Calculated properties

crystal & symmetry & theory & remark & density [g/cc] \\
\hline
hexagonal BaZrSe3 & P63/mmc & r²SCAN+rVV10 & elastically unstable & 5.45 \\